An O atom (bonded to 3 Ga; to 2 Ga without the defect; 2.83 Å from the defect) at an O vacancy with one H 3.6 Å away (charge -1; as H on metal; the missing O was bonded to 1 Ga and 3 Zn; the metals nearest to the vacant site are Zn at 1.2 Å, Ga at 1.6 Å, Zn at 2.4 Å, Ga at 3.0 Å and Ga at 3.5 Å) in a-InGaZnO (In:Ga:Zn = 1:3:2) was studied in r2SCAN meta-GGA (remark: such values missed their lab check; a learned potential made the glass; metals trap two of the electrons, and in HSE06 such forms are almost never as stable as charge +1), where its quadrupole coupling C_Q of ¹⁷O equals 4.17 MHz and its field-gradient asymmetry η equals 0.52. Within rev-vdW-DF2, the elementary step PtF6* → PtF5* + F* on the Pt-precovered (17.7 per nm²) Si-terminated PtSi(011) surface, axes b < a < c (periodic surface cell of 1.58 square nanometres) (remark: this method missed its lab check on clean surfaces' barriers) is found to have an activation barrier from the adsorbed reactant of 0.83 eV, an energy of the transition state relative to the gas-phase reactant of -2.89 eV and an energy of the transition state less that on the clean surface, both relative to the gas of 3.50 eV. The complex formed by Mg at the Si position and C at the N position (MgSi–CN) in beta-silicon nitride (most stable configuration of each charge state) was studied in DD-r2SCAN (remark: the supercell may bias an open shell's anisotropy; not checked against measurements), where its lowest principal value of the elastic dipole (positive if it expands the crystal) (charge 0) equals 3.7 eV, its middle principal value of the elastic dipole (positive if it expands the crystal) (charge 0) equals 17.0 eV and its highest principal value of the elastic dipole (positive if it expands the crystal) (charge 0) equals 25.4 eV. Within RPBE//rev-vdW-DF2, the decomposition of surface-bound CH3NCH to surface-bound CH3N and CH on aluminum-terminated Ni2Al3(10-11) (remark: not checked against measurements) is found to have a reaction energy (each species adsorbed separately) of -1.17 eV. the aqueous cleavage of the Si-H bond of SiH(NH2)2-H (a cluster model of hydrogen-rich nitride or polysilazane) by HF2⁻ (3 further explicit waters, etchant at 1 mol/L, associative path) was studied in DLPNO-CCSD(T)/CBS//B3LYP-D4 plus ωB97M-V/SMD solvation (remark: this method missed its lab check), where its Gibbs energy of the third intermediate relative to the separated reactants (with the bond broken and a new group on the center, 25 °C) equals 23.8 kJ/mol, its Gibbs energy of the fourth transition state relative to the separated reactants (H transfer, 25 °C) equals 27.9 kJ/mol and its Gibbs energy of the product complex relative to the separated reactants (25 °C) equals -108.4 kJ/mol. Cu at the Ti position (CuTi) in anatase titania (spin magnetic moments of 2 and 1 μB in charge states -1 and -2, respectively) was studied in r2SCAN + one-dimensional multiphonon theory with HSE06 coupling (remark: the carrier changes its orbital on the way; from an extrapolated curve; other routes probably dominate; such values missed their lab check badly, and real capture can be far faster), where its direct multiphonon capture cross-section at 300 K (electron capture at charge -1) equals 1.2e-17 cm². the reaction Ni(Me-amd)2* → Ni(Me-amd)* + Me-amd* on Al/Ni-terminated NiAl(110) precovered with 1.8 CH3CH(CH2)CH3 per nm² (1.64 nm² cell, Me-amd: N,N'-dimethylacetamidinate) was studied in rev-vdW-DF2 (remark: this method missed its lab check on clean surfaces' barriers), where its activation barrier from the adsorbed reactant equals 0.82 eV and its energy of the transition state relative to the gas-phase reactant equals -2.53 eV. An N atom (in C4H12N, which has no bond to the surface; bonded to 2 H and 2 C; donating 2 H bonds to O) of reacted HNEt2 (turned into C4H12N (with H from the slab, with no bond to the surface)) on α-quartz SiO2(0001) with a geminal silanol density of 9.7 nm⁻² (at a coverage of 0.70/nm²) was studied in r2SCAN on r2SCAN+rVV10 geometries (remark: other products may be lower), where its Bader charge of N (ground state) equals -1.18 e, its Bader charge of N (with the core hole, counting its charge) equals -1.22 e and its adsorbate's gain of Bader electrons with the core hole (which overstates the charge transfer) equals 0.13. The complex formed by Y at the Hf position and Sc at the Hf position (YHf–ScHf) in monoclinic hafnia in P2_1/c (charge -1, spin 1/2, about C1 symmetry, nucleus: O with 2 Hf at 2.03 to 2.12 Å and 1 Sc at 2.06 Å, 2.8 Å from the atom with the most spin) was studied in HSE06 hybrid DFT (remark: this charge is never the stable one), where its principal ¹⁷O hyperfine value (smallest in size) equals 0.11 MHz, its principal ¹⁷O hyperfine value (middle in size) equals -0.24 MHz, its principal ¹⁷O hyperfine value (largest in size) equals -23.0 MHz and its core-polarization part of the isotropic ¹⁷O hyperfine coupling equals 6.36 MHz. F at a subsurface interstitial site of Rh(100) (6 F adatoms per cell (10.4 nm⁻²), the most weakly bound one moved to its preferred site between 2.15 and 4.3 Å deep while the rest remain adsorbed) was studied in rev-vdW-DF2, where its height of F above the clean surface's top atoms equals -2.69 Å, its distance from F to the nearest Rh equals 2.00 Å, its distance from F to the nearest other F of the layer equals 5.15 Å and its Bader charge of F equals -0.62 e. Within ωB97M-V/C-PCM//B3LYP-D4, the rupture of the Si–N linkage of the SiF2-NH moiety in a ring-shaped silicon nitride model cluster, SiF2NH(SiH2NH), by the HF2⁻ ion in water (3 extra explicit H2O, [etchant] = 1 M, associative pathway) (remark: this method missed its lab check; rough, as its top isn't a saddle; ωB97M-V's Si-N barriers are far below those from measured etch rates) is found to have a Gibbs energy barrier at 25 °C (largest rise from the reactants or any minimum reached first) of 31.7 kJ/mol and a log10 of the Eyring rate per bond in s⁻¹ (25 °C, 1 mol/L of etchant) of 7.2. Within DFT (PBEsol), N diffusion in the Σ9 symmetric tilt grain boundary of fcc Ir with (221) boundary plane and [1-10] tilt axis (remark: the same calculation in r2SCAN missed its lab check) is found to have an activation energy including any defect formation (along [1-10]) of 0.66 eV, an activation energy including any defect formation (along [11-4]) of 2.08 eV, an activation energy in the easiest direction minus the bulk's of -1.44 eV and an activation energy in the easiest direction minus the bulk's, plus the segregation energy of -2.83 eV. Within r2SCAN-D4/SMD//B3LYP-D4 with no outer waters, the aqueous conversion of [Sc(C6H4O2)(OH)(H2O)3] (distorted octahedral, singlet, ligand bound by 2 phenolic O) to [Sc(C6H4O2)(OH)(H2O)4] (pentagonal bipyramidal, singlet, ligand bound by 2 phenolic O) (balanced by liquid water; ligand, in any protonation state: catecholate) (remark: not checked against measurements) is found to have a standard Gibbs energy change at 25 °C of 10.9 kJ/mol. Within r2SCAN ΔSCF, a Ga atom (neighbours O at 1.82, 1.84, 1.86 and 1.89 Å; nearest metal Zn at 2.94 Å) in a-InGaZnO (In:Ga:Zn = 2:1:3) (quenched sample no. 3, free of defects) (remark: not checked against measurements; a learned potential made the glass) is found to have a core-level Ga 2p binding-energy shift (relative to its element's mean in the defect-free film) of 0.32 eV. The reaction Ge2H6(g) → Ge2H5* + H* (dissociative adsorption) at the two atoms of the upper terrace's last dimer (bare Si and bare Si) on adsorbate-free Si(001)-2×1 with SB steps in the rebonded configuration (4.73 nm² simulation cell) was studied in transition-state theory on HSE06-D3(BJ)//r2SCAN+rVV10 (remark: r2SCAN+rVV10 missed its lab check on barriers; the steps were kept buckled, though a level form with spins is lower in some methods), where its log10 of the rate of crossing the barrier in s⁻¹ (from the gas at 1 Torr, per free site, 400 °C) equals 4.3, its log10 of the rate of crossing the barrier in s⁻¹ (from the gas at 1 Torr, per free site, 600 °C) equals 3.7, its log10 of the rate of crossing the barrier in s⁻¹ (from the gas at 1 Torr, per free site, 800 °C) equals 3.3, its log10 of the rate of crossing the barrier in s⁻¹ (from the gas at 1 Torr, per free site, 1000 °C) equals 3.1, its log10 of the rate constant of crossing the barrier in s⁻¹ (from the adsorbed state, 400 °C) equals 8.3 and its log10 of the rate constant of crossing the barrier in s⁻¹ (from the adsorbed state, 600 °C) equals 9.2. atomic I adsorbed on Ru(0001) precovered with 1.3 dmpd per nm² (1.59 nm² cell, dmpd: 2,4-dimethylpentadienyl) was studied in RPBE//rev-vdW-DF2 (remark: the same calculation in rev-vdW-DF2 missed its lab check on clean surfaces), where its adsorption energy (negative if bound) equals -2.91 eV. Within r2SCAN meta-GGA, a free-standing (0001) nanofilm (thickness 1.86 nm) of titanium in P6_3/mmc (8-atomic-layer-thick film) (remark: magnetic here, unlike the bulk, perhaps spuriously) is found to have a relaxed interlayer spacing (layers 1 and 2 from the top) of 2.202 Å, a relaxed interlayer spacing (layers 2 and 3 from the top) of 2.407 Å and a relaxed interlayer spacing (layers 3 and 4 from the top) of 2.295 Å. An O atom (bonded to 2 Ga and 1 Zn at 1.83 to 1.93 Å) in a-InGaZnO (In:Ga:Zn = 1:3:6) (quenched sample no. 5, free of defects) was studied in r2SCAN meta-GGA (remark: such values missed their lab check; a learned potential made the glass), where its quadrupole coupling C_Q of ¹⁷O equals 4.74 MHz and its field-gradient asymmetry η equals 0.62. Within r2SCAN+rVV10, a surface W atom (bonded to O and 10 W, and to O and Mo of the adsorbate; 1.2 Å below the adsorbate-free surface's top heavy atom) beside reacted MoO2Cl2 (split into ClMoO2 (on W) and Cl (on W)) on W(110) slab with a p(2×1) array of O adatoms in threefold-coordinated hollows (½ monolayer) (at a coverage of 0.88/nm²) (remark: other products may be lower) is found to have a bond length W-O of 2.14 Å, a shortest bond length W-W of 2.63 Å, a longest bond length W-W of 3.14 Å, a bond length W-O (to the adsorbate) of 2.07 Å and a bond length W-Mo (to the adsorbate) of 2.55 Å. The reaction Si-N + HBr → Si-Br + H-N of one molecule with one Si-N bond in amorphous SiOCN with 11% H (modelled as Si40O40N18C10H14) (at one 1.78 Å bond picked as typical, with the attacked Si bonded to 1 O, 2 N and 1 C, and the leaving N to 3 Si at angles of 109° and 126° to the bond) was studied in r2SCAN+rVV10 (remark: not checked against measurements; the glass is a bond-switching model), where its energy of the molecule beside the bond before it reacts (relative to the free gas and the empty glass) equals -0.59 eV. Within HSE06 on r2SCAN geometries, an O atom (bonded to 3 Ga; 3.23 Å from the defect) at an O vacancy holding one H (charge -1; as H on metal; the missing O was bonded to 3 Ga; nearest metals Ga at 1.4 Å, Ga at 1.9 Å, Ga at 2.0 Å, Ga at 3.2 Å and Ga at 3.5 Å) in amorphous InGaO_x (In/Ga = 1/5) (remark: such values missed their lab check; a learned potential made the glass; metals trap two of the electrons, and in HSE06 such forms are almost never as stable as charge +1) is found to have a quadrupole coupling C_Q of ¹⁷O of 4.76 MHz. Within r2SCAN+rVV10, the band of the Al-O stretch of O bonded to two Al and Hf (mixed with the Hf-O stretch of O bonded to two Al and Hf; one mode per cell) at the reacting site before the step O-H* + O-Hf(OH)3* → (O)2Hf(OH)2* + H2O (earlier: HfCl4 binds at O-H and loses Cl as HCl, then H2O replaces the grafted group's Cl with OH, releasing HCl (three times)) on surface-hydroxylated α-Al2O3(0001) with bridge-bonded OH at an areal density of 15.3 nm⁻² (slab model with a cell area of 1.4 nm²) (remark: such values missed their lab check in r2SCAN+rVV10) is found to have a harmonic wavenumber of 785 cm-1. Within optB86b-vdW on r2SCAN geometries, interstitial In diffusion in dititanium nitride in P4_2/mnm (remark: not checked against measurements; a lower, disordered structure isn't counted) is found to have a migration barrier (along [001]) of 0.28 eV, a migration barrier (in all three dimensions) of 2.13 eV and a solution energy at the highest saddle (against bulk In) of 6.65 eV. Within RPBE on r2SCAN geometries, iron impurity atoms dissolved in iridium monosilicide in Pnma (chemical-potential range limited by precipitation of the pure elements or by vacancies forming spontaneously, without other compounds as competing phases) (remark: not checked against measurements) is found to have an equilibrium activation energy of diffusion as an interstitial, from its most stable site (Ir-rich) of 2.44 eV and an equilibrium activation energy of diffusion as an interstitial, from its most stable site (Si-rich) of 3.77 eV. Within r2SCAN ΔSCF, a Ga atom (neighbours O at 1.84, 1.86 and 1.89 Å; H at 1.56 Å; nearest metal Zn at 2.77 Å; 1.56 Å from the defect) at an O vacancy with one H 3.8 Å away (charge -1; as H on metal; the missing O was bonded to 2 Ga and 1 Zn; the metals nearest to the vacant site are Zn at 1.7 Å, Ga at 1.8 Å, Zn at 2.1 Å, Zn at 2.4 Å and Zn at 2.8 Å) in amorphous GaZnO_x (Ga/Zn = 1/2) (remark: not checked against measurements; a learned potential made the glass; metals trap two of the electrons, and in HSE06 such forms are almost never as stable as charge +1; without the cell's charged background, about 0.2 eV higher per unit of positive charge) is found to have a core-level Ga 2p binding-energy shift (relative to its element's mean in the defect-free film) of -0.36 eV. the exchange reaction W(CH3)6(g) + Zn(C2H5)2(g) → W(C2H5)(CH3)5(g) + Zn(C2H5)(CH3)(g) was studied in ωB97M-V//ωB97X-D3(BJ) (remark: not checked against measurements), where its transition-state enthalpy at 298 K (relative to the separated reactants, singlet path, step 1 of 2) equals 0.7 kJ/mol. the N-decorated V_S near the interface between amorphous HfO2 and monolayer WS2 (distance to interface 1 = 1.5 Å, in 1L-WS2) was studied in HISS (remark: one site in one model; not checked against measurements), where its passivation reaction energy (negative if exothermic) exchanging atoms with N2 molecules (Fermi level at mid-gap of monolayer WS2) equals -1.58 eV and its passivation reaction energy (negative if exothermic) from NH3, releasing 3/2 H2 (Fermi level at mid-gap of monolayer WS2) equals -0.36 eV. Within r2SCAN meta-GGA, the divacancy (VC–VC) in cubic diamond (carbon) (spin magnetic moments of 0 and 1 μB in charge states +2 and +1, respectively) (remark: one charge would lose its carrier to a band) is found to have a mass-weighted displacement ΔQ between the charge states (+2/+1) of 0.38 amu^½ Å and a largest displacement of an atom between the charge states (+2/+1) of 0.03 Å. Within r2SCAN meta-GGA, He occupying an interstitial site at a (4,2)-type single Shockley fault lying in the (0001) plane of silicon carbide in P6_3mc (6H, Zhdanov sequence towards the Si face, q = 0) (remark: not checked against measurements) is found to have a segregation energy (on the lowest site near the fault's middle, negative if bound) of 0.000 eV. Within HSE06 hybrid DFT, Ti on Zr's site in monoclinic ZrO2 in P21/c (net spin 1 μB at charge -1 and 2 μB at charge -2) (remark: the host also self-traps holes; such values missed their lab check) is found to have an emission width at 0 K (hole capture at charge -2) of 0.56 eV. A Zn atom (bonded to 5 O; 3.96 Å from the defect) at an O vacancy (charge 0; the missing O was bonded to 4 Zn; nearest metals Zn at 1.6 Å, Zn at 1.6 Å, Zn at 1.7 Å, Zn at 2.1 Å and Ga at 3.5 Å) in a-InGaZnO (In:Ga:Zn = 5:1:6) was studied in r2SCAN meta-GGA (remark: not checked against measurements; a learned potential made the glass; with the core hole its sign may differ), where its initial-state Zn 1s binding-energy shift (relative to its element's mean in the defect-free film) equals -0.42 eV and its initial-state Zn 1s binding-energy shift (relative to the same atom without the defect) equals -0.15 eV. the decomposition of adsorbed BH2N(C(CH3)(NCH3))(CH3) to adsorbed N,N'-dimethylacetamidinate and adsorbed BH2 over Ni(111) (Me-amd: N,N'-dimethylacetamidinate) was studied in harmonic transition-state theory on optB88-vdW//rev-vdW-DF2 (remark: the same calculation in rev-vdW-DF2 missed its lab check on barriers; a lower, chelated state may have been missed), where its log10 of the forward rate constant in s⁻¹ (200 °C) equals 5.0, its log10 of the forward rate constant in s⁻¹ (300 °C) equals 6.5 and its log10 of the forward rate constant in s⁻¹ (400 °C) equals 7.5.